Ni18ZnGa11Al6 (No. 6) / r2SCAN meta-GGA / formation energy: -0.47 eV per atom
MoPt8 (No. 139), (110) face / r2SCAN meta-GGA / surface energy: 1.82 J/m²
Na2Ta5N8 (P2/c), (32-1) surface / r2SCAN meta-GGA / surface energy: 1.05 J/m²
RbScO2 (No. 194) / DD-RSH-CAM / calculated band gap by DD-RSH-CAM: 6.63 eV